Computed values

DD-PBE0 on HSE06 geometries predicts that a vanadium atom occupying a boron lattice site in BN (F-43m, cubic) (charge -1, spin 3/2, about C3v symmetry, nucleus: B with 4 N at 1.50 to 1.59 Å, 2.57 Å from the atom with the most spin, mean of 3 alike) (remark: the sign means little, as η is near 1) has a nuclear quadrupole coupling constant of ¹¹B of 0.49 MHz.